Simulation summary

crystal; case; theory; remark; intensity-weighted band centre (harmonic) [cm^-1]
(101)-oriented alpha-cristobalite SiO2 with 4.9 Q3 Si-OH surface sites per nm²; "band of the Si-O stretch of OH bonded to Si (mixed with the bend of OH bonded to Si; motion of the slab's own bonds; the lower in wavenumber of 2 such; 2 modes per cell) at the reacting site after the step O-H* + MoOCl4 → O-MoOCl3* + HCl, supercell cross-section 1.6 nm²"; DFT-PBEsol; "such values missed their lab check in r2SCAN+rVV10; the product may have lower forms; less sure, as it couples to atoms that were held"; 863